{"compound": "Ba2Y2O5", "space_group": "P4/mmm", "method": "r2SCAN shifted to the HSE06 gap", "long-wavelength limit of the optical refractive index n∞": 1.93, "ε∞": 3.71, "real part of the complex refractive index at 589 nm": 1.97, "long-wavelength refractive-index anisotropy": 0.042, "birefringence (λ = 589 nm)": 0.051, "Vd": 33}
{"compound": "Mn2ZrF8", "space_group": "I-4", "method": "r2SCAN+U", "C11 [GPa]": 117, "C12 [GPa]": 70.0, "C13 [GPa]": 68.3, "C33 [GPa]": 166, "C44 [GPa]": 36.2, "C66 [GPa]": 55.0}
{"compound": "La2IrZn3Ge4", "space_group": "P-4m2", "method": "DFT-r2SCAN", "ωp [eV]": 3.89, "Fermi-surface rms average of vF [×10⁵ m/s]": 5.01, "electrical resistivity times electron MFP [×10⁻¹⁶ Ω m²]": 17.9, "minimum plasma frequency [eV]": 3.17, "largest principal plasma frequency [eV]": 4.20, "ρλ along the most favorable axis [×10⁻¹⁶ Ω m²]": 15.9}
{"compound": "WFeB2", "space_group": "Pnma", "method": "DFT-r2SCAN", "highest spin moment in any atom-centred sphere [μB]": 1.85, "average spin splitting within 1 eV below the valence band maximum [eV]": 0.070, "mean spin splitting ⟨ΔEs⟩ of the empty bands (lowest 1 eV) [eV]": 0.073, "maximum spin polarisation of the current [%]": 15, "energy difference E_non-AM − EAM between the most stable non-altermagnetic and altermagnetic orders [meV per magnetic atom]": 0.0}